At the PBE0 level, PuCs2Cl6 (space group P-3m1, #164) (biaxially strained by +2.4% in the (11-20) plane, cell otherwise fixed) shows a largest spin moment on one atom of 4.240 μB.

At the TM level, CaGaAlSe4 (space group Cmcm) shows a volume of 26.0 Å³ per atom.

At the hybrid DFT (HSE06) level, ZnBeGe2As4 (space group I-4, #82) (under uniaxial strain of +0.5% in the [110] direction) (remark: without LO-TO splitting) shows a top optical phonon of 513 cm⁻¹.

At the DFT-PBEsol level, Mg2Zn4S2Te3Se (space group C2) shows a mean electron mass of 0.13 electron masses.

At the PBEsol+U level, NdTaSbO (space group P4/nmm) shows a density of states within about 0.2 eV of the Fermi level of 0.549 states/eV per atom, a spin polarisation near the Fermi level of 5.47 % and a largest spin moment on one atom of 2.847 μB.

According to DFT-PBEsol, MoP2 (space group Cmc2_1, #36) (+2.25% shear deformation between [001] and [010]) has a density of states within about 0.2 eV of the Fermi level of 0.168 states/eV per atom, a Drude plasma energy (mean over directions) of 2.059 eV, a resistivity times mean free path, ρλ (mean over directions) of 46.66 10⁻¹⁶ Ω m², an energy relative to the unstrained cell of 3.607 meV/atom and a shear stress of 3.567 GPa.

According to vdW-DF2, Al2InGaNSb3 (space group Amm2) (remark: without LO-TO splitting) has a top optical phonon of 864 cm⁻¹.

At the DFT (r2SCAN) level, AlNbZrC (space group P6_3mc, #186) shows a volume of 15.8 Å³ per atom.

At the DFT-PBEsol level, Mg2PbH6 (space group P4/mmm, #123) (remark: without LO-TO splitting) shows a top optical phonon of 1709 cm⁻¹.

At the hybrid DFT (HSE06) level, Al2GaInSb2As2 (space group Cm, #8) shows a volume of 22.0 Å³ per atom.

At the PET-MAD-S 1.6 (machine-learned potential) level, SnAuPdSc (space group F-43m, #216) shows a bulk modulus of 100 GPa.

At the SevenNet-l3i5 (machine-learned potential) level, Ta3W2Mo (space group P4/mmm) shows a bulk modulus of 252 GPa.